DFT results

HSE06 predicts that NaPF$_{6}$ (space group No. 148) has a calculated smallest valence-to-conduction band separation at the same k-point of 10.19 eV.
r2SCAN+U predicts that K$_{2}$MgMnF$_{6}$ (space group No. 123) has an atomic volume of 13.7 Å3/atom.
r2SCAN predicts that PbPtBr$_{6}$ (space group No. 84) has an atomic volume of 31.7 Å3/atom.
r2SCAN gives Rb5Al4F17 (space group P4/mmm) an energy relative to competing phases of 30 meV atom⁻¹.
HSE06 gives BSe (space group No. 166) a calculated bandgap of 2.65 eV.
r2SCAN+rVV10 gives Pb$_{2}$BiSbO$_{6}$ (space group No. 146) a crystal density of 9.24 g/cm^3, an energy relative to competing phases of 56 meV atom⁻¹ and a cohesive energy E$_{c}$ of 4.28 eV per atom.
PBE predicts that HoTa$_{4}$C$_{5}$ (space group No. 12) has a crystal density of 13.27 g/cm^3, an energy relative to competing phases of 9 meV atom⁻¹ and a total DOS at the Fermi energy of 0.31 per eV per atom.
r2SCAN gives LaPt5Sb (space group R-3m) a magnetic moment per atom of 0.00 μ_B/atom.
PBE gives CdTe (space group Cmcm) a calculated smallest valence-to-conduction band separation at the same k-point of 1.14 eV. When CdTe (F-43m) is measured, the band gap is 1.45 eV (bulk).
r2SCAN predicts that Zr$_{8}$Ti (space group No. 47) has a crystal density of 6.37 g/cm^3, an energy relative to competing phases of 20 meV atom⁻¹, a cohesive energy E$_{c}$ of 5.56 eV per atom and a total DOS at the Fermi energy of 0.85 per eV per atom.
r2SCAN gives Y$_{2}$TiAl$_{3}$ (space group No. 166) a crystal density of 4.05 g/cm^3, an energy relative to competing phases of -18 meV atom⁻¹, a cohesive energy E$_{c}$ of 4.44 eV per atom and a total DOS at the Fermi energy of 0.30 per eV per atom.
r2SCAN+rVV10 predicts that CsNiPdF5 (space group Imma) has a calculated smallest valence-to-conduction band separation at the same k-point of 1.08 eV.
r2SCAN gives Ti$_{3}$VNi$_{3}$ (space group No. 187) an enthalpy of formation of -0.27 eV per atom.
r2SCAN+U predicts that ZnAlCrO4 (space group Imma) has a magnetic moment per atom of 0.00 μ_B/atom.
r2SCAN predicts that Nb$_{10}$C$_{7}$ (space group No. 12) has a crystal density of 7.60 g/cm^3, an energy relative to competing phases of 46 meV atom⁻¹, a cohesive energy E$_{c}$ of 7.53 eV per atom and a total DOS at the Fermi energy of 0.34 per eV per atom.
r2SCAN+rVV10 gives Sr2SbTeI5 (space group C2/m) a crystal density of 4.60 g/cm^3, an energy relative to competing phases of 27 meV atom⁻¹ and a cohesive energy E$_{c}$ of 3.19 eV per atom.